First-principles data

Li2InAlTe4 in I-4 / MS2 (remark: doubtful: it includes the strain energy of another functional's geometry) / heat of formation: -0.72 eV/atom